{"formula": "Sr2NiGa", "sg": "R3m", "xc": "r²SCAN+rVV10", "ρλ figure of merit along the worst transport axis [×10⁻¹⁶ Ω m²]": 25.4}
{"formula": "Sc₂PtS", "sg": "Cmcm, #63", "xc": "r2SCAN", "ρλ figure of merit along the worst transport axis [×10⁻¹⁶ Ω m²]": 58.4}